Crystal; System; Theory; Remark; Molecular ΔE_ads (negative for binding) [eV]
bare ruthenium(0001); "TiBr4 adsorbed on a full inhibitor layer of butanethiol (bound by BuSH → C4H9S* + ½ H2; 5.7 per nm²), less one molecule per cell,, supercell area of 1.57 nm²"; optB88-vdW//r2SCAN+rVV10; "not checked against measurements; it binds more strongly between the inhibitors; the adsorbed precursor is ionized, so this holds only at about one per cell"; -1.11
clean TiN(100) surface; dicobalt hexacarbonyl tert-butylacetylene adsorbed, supercell area of 1.16 nm²; RPBE//r2SCAN+rVV10; "not checked against measurements; the adsorbed molecule has a nearly broken bond"; 0.54
alpha-cristobalite SiO2(101) with 4.9 surface OCH3 sites/nm²; Mo(CO)6 adsorbed, supercell area of 1.63 nm²; rev-vdW-DF2//r2SCAN+rVV10; "not checked against measurements; a lower, reacted state exists"; -0.38
amorphous HfO2 with 6.7 OH per nm²; "trimethylgallium adsorbed on a full inhibitor layer of aniline (bound by aniline + OH* → C6H6N* + H2O; 4.2 per nm²), 1.19 nm² cell"; rev-vdW-DF2//r2SCAN+rVV10; "not checked against measurements; one patch of a glass that a learned potential made"; -0.45
bare Cu(111); "HfCl4 adsorbed on a full inhibitor layer of 1,2-ethanedithiol (bound by ethanedithiol → C2H5S2* + ½ H2; 6.1 per nm²), less one molecule per cell,, 1.48 nm² cell"; r2SCAN+rVV10; "not checked against measurements; the reference layer relaxed to a lower form"; -1.25
bare tungsten(110); "tetraisopropoxohafnium adsorbed on a full inhibitor layer of butanethiol (bound by BuSH → C4H9S* + ½ H2; 6.1 per nm²), supercell area of 1.48 nm²"; rev-vdW-DF2//r2SCAN+rVV10; not checked against measurements; -0.64